| Compound | Case | Functional | Remark | Q_Bader of Mo (ground state) [e] | q_Bader(Mo) with the core hole (hole charge included) [e] |
|---|---|---|---|---|---|
| clean Mo(110) | surface Mo atom (bonded to 10 Mo, and to S of the adsorbate; 0.1 Å above the adsorbate-free surface's top heavy atom; one of 2 alike) beside intact adsorbed H2S, at a coverage of 0.89/nm² | r2SCAN on r2SCAN+rVV10 geometries | at best metastable, as a reacted form is lower | 0.10 | -0.34 |